Calculated properties

Calculations on a slab of Si(111) (surface site fractions ⅔ H and ⅓ As, lattice strain −1%) with LDA yield a grafting energy of -0.150 eV per site.